Task: estimate the r²SCAN result for CdSbO2Br (space group Cmcm).
Answer: net magnetic moment μ 0.00 Bohr magnetons per atom

Task: estimate the PBEsol result for PbIn2 (space group P-3m1, #164).
Answer: net magnetic moment μ 0.00 Bohr magnetons per atom

Q: What does r²SCAN give for chromium(II) chloride (space group Pnnm, #58)?
A: The net magnetic moment μ is 0.00 Bohr magnetons per atom.

Q: What does r²SCAN give for RbB2PO6 (space group I41/acd)?
A: The net magnetic moment μ is 0.00 Bohr magnetons per atom.

Q: What does r2SCAN+U give for CaMnO3 (space group R-3)?
A: The net magnetic moment μ is 0.00 Bohr magnetons per atom.

Task: estimate the r²SCAN result for AuCu3-type In3Sc (space group Pm-3m, #221).
Answer: net magnetic moment μ 0.00 Bohr magnetons per atom

Q: What does r²SCAN give for RuCa4Ba3 (space group C2/m, #12)?
A: The net magnetic moment μ is 0.00 Bohr magnetons per atom.

Task: estimate the r2SCAN+rVV10 result for Sn6As7P (space group C2, #5).
Answer: net magnetic moment μ 0.00 Bohr magnetons per atom

Q: What does r2SCAN+rVV10 give for Zn2Mg2Te3I2 (space group I-4m2, #119)?
A: The net magnetic moment μ is 0.00 Bohr magnetons per atom.

Task: estimate the r²SCAN result for Ag2Na4O (space group P4/nmm, #129).
Answer: net magnetic moment μ 0.00 Bohr magnetons per atom

Task: estimate the r²SCAN result for Sc3Mg3Na3TeSe8 (space group Cm, #8).
Answer: net magnetic moment μ 0.00 Bohr magnetons per atom

Q: What does PBEsol give for Tb2MgCu6Al9 (space group P6/mmm) (remark: 4f moments left out)?
A: The net magnetic moment μ is 0.00 Bohr magnetons per atom.